Within r²SCAN, CoH3Yb (Pm-3m, No. 221) is found to have a largest local moment of 1.37 Bohr magnetons, a magnetisation μ0M of 0.00 T and a FM stabilisation energy against the most favourable competing order of -321 meV per magnetic atom.

Within HSE, CN2Na2 (C2/m, No. 12) is found to have a V/N of 13.1 Å³/atom.

Within r²SCAN, Na2O6ReW (Fm-3m, No. 225) is found to have a V/N of 11.6 Å³/atom.

Within r²SCAN, Ca2Cu6La (P6/mmm, No. 191) is found to have a total magnetic moment per atom of 0.00 μB per atom.